Computed values

r2SCAN+rVV10 gives the Ir_Cd defect in hexagonal cadmium selenide a distance from the Ir atom to its nearest neighbour, Se (charge 0) of 2.49 Å and a displacement of the Ir atom from the lattice site (charge 0) of 0.02 Å.